Simulation summary

crystal  symmetry  case  method  remark  result
NaSr<sub>3</sub>PdO<sub>6</sub>  R-3c  -  HSE06 hybrid DFT  -  sizes of the largest moments within atomic spheres (Pd) 0.37 μB; sizes of the largest moments within atomic spheres (O) 0.15 μB
YScO<sub>3</sub> (yttrium scandate)  P6<sub>3</sub>cm  point defect V<sub>Y</sub><sup>0</sup>, Wyckoff position 4b at (1/3, 2/3, 0.04), in the Y-rich limit  r2SCAN meta-GGA  ends as another defect, in which one Sc atom has moved into the empty site  change of net moment 1 μB
non-crystalline As<sub>35</sub>Te<sub>65</sub> (at.%)  -  -  r2SCAN meta-GGA  -  static dielectric constant 21.300
Li<sub>2</sub>NbO<sub>3</sub>  P-1  -  HSE06 hybrid DFT  -  calculated band gap 0.79 eV
Y<sub>4</sub>RhIr  C2/c  193Ir Mössbauer spectrum  r2SCAN meta-GGA  -  quadrupole splitting (Ir) 3.13 mm/s; field gradient Vzz (Ir) 18.9 ×10²¹ V/m²; field gradient's asymmetry (Ir) 0.69
Cu2TiSe3  C2/m  interstitial Cu  HSE06 hybrid DFT  -  transition level above valence band (+1/0) 0.61 eV; transition level below conduction band (+1/0) 0.23 eV
TiVC<sub>2</sub>  P6<sub>3</sub>/mmc  -  r2SCAN + spin-orbit coupling  -  magnetic anisotropy constant -0.030 MJ/m³; magnetic anisotropy energy -0.0071 meV per magnetic atom
YCoZn  C2/m  -  r2SCAN + spin-orbit coupling  -  orbital moments (spins along [0.05 0 1], Y) -0.009 μB; orbital moments (spins along [0.05 0 1], Co) 0.077 μB; orbital moments (spins along b, Y) -0.009 μB